r2SCAN meta-GGA run on β-LiAsSe₂(310) surface finished: surface energy = 0.20 J/m²
r2SCAN meta-GGA run on AlVO4 [P2/c], (010) surface finished: surface energy = 0.97 J/m²
r2SCAN meta-GGA run on Y₂Mn₃Ge(0001) surface [R-3m] finished: surface energy = 1.20 J/m²
r2SCAN meta-GGA run on Co3CuBeSi3 [R3], (21-31) surface, no spin finished: surface energy = 2.24 J/m²